Simulation summary

hcp Sn (P63/mmc), (11-20) surface, 10.1 Å film
functional: DFT-PBEsol
electron work function: 4.03 eV
experiment: Sn (β, tetragonal, I41/amd): work function 4.38 eV (photoelectric)

ZrCu2Si2 (Fmmm, No. 69)
functional: DFT-PBEsol
remark: doubtful: it relaxed to a cell whose proportions differ from the given one's by over 8%
N(E) within ~0.4 eV of E_F: 0.251 states/eV per atom

ordered Sn0.5Ge0.25Si0.25 (P-6m2, No. 187), neutral Li(i), 32-atom cell, from the pure elements
functional: hybrid DFT (HSE06)
remark: doubtful: it includes the strain energy of another functional's geometry
E_form: 0.06 eV

Sc8P2As2BiSb3 (C2/m, No. 12)
functional: DFT (r2SCAN)
mean bond length at the Bi site for 6-fold coordination: 2.967 Å
mean bond length at the Sb site for 6-fold coordination: 2.873 Å

NbTi2SiC4 (P3m1)
functional: DFT (r2SCAN)
N(E) within ~0.4 eV of E_F: 0.321 states/eV per atom

WRu2Ga(1 1 0) slab (P4/mmm, No. 123), 6.3 Å film
functional: TM
N(E) within ~0.2 eV of E_F: 0.897 states/eV per atom

Co3Ni (Pmmn, No. 59)
functional: MEAM (force field)
lowest zone-center optical phonon frequency (negative if imaginary): 156.4 cm⁻¹

Cr7Fe (R-3m, No. 166), Mn(Fe), 1 in 4
functional: BEEF-vdW
N(E) within ~0.4 eV of E_F: 0.968 states/eV per atom
spin polarization around the Fermi energy: 11.87 %
total spin magnetic moment of the cell: 5.782 μB
highest spin moment of any atom: 1.651 μB

ordered In0.2Al0.8P(1 0 0) slab (I-4, No. 82), 4.4 Å film
functional: DFT-PBEsol
E_surf: 1.19 J m-2

Zr2Ni3Sn2(11-20) slab (R3m, No. 160), 8.7 Å film
functional: HISS
N(E) within ~0.2 eV of E_F: 0.370 states/eV per atom

AgS2(0 0 1) slab (Pa-3, No. 205), 12.2 Å film
functional: DFT (LDA)
electron work function: 5.42 eV

stannite CZGeSe, Te(Cu), 1 in 10
functional: DFT (r2SCAN)
substitution energy: 2.75 eV

diindium selenide, film with its surfaces parallel to the (001) planes, about 9 Å thick
functional: WC
electron work function: 3.91 eV

dimagnesium silicate (Cmc21, No. 36), Se(Mg) (6-fold site), 1 in 20
functional: DD-RSH-CAM
calculated widest DOS gap near the Fermi level E_F: 6.072 eV
calculated ε(lowest unoccupied) − ε(highest occupied): 6.072 eV
experiment: undoped Mg2SiO4 (forsterite, Pnma): band gap 8.8 eV

ScBi2SbTe6 (Pm, No. 6), freestanding sheet, 1 layer
functional: DFT (LDA)
remark: doubtful
electron affinity (EA): 4.70 eV

MgZn2Te3 (Cmc21), (010) surface, 11.4 Å film
functional: DFT (r2SCAN)
E_surf: 0.36 J m-2

Ti4C3N (Pm-3m), P substituting for N, 1 in 4
functional: DFT (r2SCAN)
N(E) within ~0.4 eV of E_F: 0.245 states/eV per atom

Mg2FeCu7In2 (Pm, No. 6), far pair
functional: PET-OMat-S (machine-learned potential)
E_int of the pair (< 0 for attraction): 0.056 eV

V3Mo (Immm, No. 71)
functional: DFT (r2SCAN)
E_form: -0.08 eV/atom

AuInO2 (R-3m, No. 166), neutral Au(i), 28-atom cell
functional: DFT (r2SCAN)
maximum host-atom displacement: 1.225 Å

TaW4Ir5 (P4/mmm, No. 123)
functional: r2SCAN+rVV10
calculated band gap: 0.00 eV

AgMnO2 (C2/m, No. 12)
functional: hybrid DFT (HSE06)
remark: not the ground state
atomic volume: 12.7 A^3/atom

O3-type sodium titanium disulfide(11-20) slab, 3.5 Å film
functional: hybrid DFT (HSE06)
calculated band gap: 0.00 eV

Rb2TiF5 (P4/mmm), Sn substituting for Ti, 1 in 4
functional: DFT-PBEsol
N(E) within ~0.4 eV of E_F: 0.246 states/eV per atom
spin polarization around the Fermi energy: 93.61 %
total spin magnetic moment of the cell: 2 μB
highest spin moment of any atom: 0.569 μB